Within PBEsol on HSE06 geometries, Sn on Si's site next to a vacancy of Si in diamond cubic Si (Fd-3m) (charge 0, spin 1, about D3d symmetry, nucleus: Si with 3 Si at 2.35 to 2.40 Å and 1 Sn at 2.86 Å, with the most spin, mean of 6 alike) (remark: the ground state is unsure; the isotropic part lacks core polarization) is found to have an isotropic hyperfine constant a(²⁹Si) of -58.2 MHz and an axial spin-dipolar term b of the ²⁹Si A-tensor (A∥ = a_iso + 2b) of -8.08 MHz.